{"compound": "monoclinic F6HHgLi2", "space_group": "C2/m", "system": "(100) face, 8.4 Å film", "method": "HSE06 hybrid DFT", "electron work function [eV]": 8.2}
{"compound": "Y3GeTe2", "space_group": "P-3m1", "method": "PET-OMAD-S (machine-learned potential)", "lowest optical phonon frequency at Γ (imaginary shown as negative) [cm-1]": 80.44}
{"compound": "tetragonal AlGa2Ta", "space_group": "I4/mmm", "method": "PET-OMAD-S (machine-learned potential)", "lowest optical phonon frequency at Γ (imaginary shown as negative) [cm-1]": 105.6}
{"compound": "CoCu6", "space_group": "R-3", "method": "r2SCAN meta-GGA", "electronic density of states near the Fermi level (within about 0.4 eV) [states/eV per atom]": 0.382, "spin polarization P close to the Fermi level [%]": -24.12, "maximum site-projected spin moment [Bohr magnetons]": 1.892}
{"compound": "monoclinic Bi4MoO12W", "space_group": "Cm", "method": "r2SCAN meta-GGA", "average distance from W to its 6 nearest neighbors [Å]": 1.935, "average distance from Mo to its 6 nearest neighbors [Å]": 1.938}
{"compound": "monoclinic Cs4NiO4", "space_group": "C2/m", "method": "PBEsol+SOC", "magnetic moment per atom [μB/atom]": 0.2}
{"compound": "monoclinic Ba2IP7", "space_group": "P2_1/m", "method": "HISS", "calculated largest energy gap near the Fermi level [eV]": 2.791, "calculated energy gap between occupied and unoccupied states [eV]": 2.791}
{"compound": "hexagonal GaMg14Mn", "space_group": "P-6m2", "system": "neutral Mn-on-Mg antisite defect (next to 2 Ga and 10 Mg), 48-atom cell", "method": "DFT (PBEsol)", "electronic density of states near the Fermi level (within about 0.4 eV) [states/eV per atom]": 0.481, "spin polarization P close to the Fermi level [%]": -27.79, "total spin magnetic moment of the cell [Bohr magnetons]": 14.52, "maximum site-projected spin moment [Bohr magnetons]": 3.860}